Calculated properties

Formula; Symmetry; Functional; Result; measured
NaGeB3; Amm2; DFT (r2SCAN); V/N 12 Å³ per atom; -
tungsten nitride trichloride; P42nm; r2SCAN+U+rVV10; V/N 22 Å³ per atom; -
tellurium dioxide; P21/c; r2SCAN+rVV10; calculated bandgap 3.3 eV; TeO2 (amorphous): optical gap = 3.79 eV (UV optical absorption)
MnCoZnAs; I41/amd; DFT (r2SCAN); "density 7.32 g/cm^3; crystal binding energy relative to isolated atoms 3.24 eV/atom; density of states at the Fermi energy 0.323 per eV per atom"; -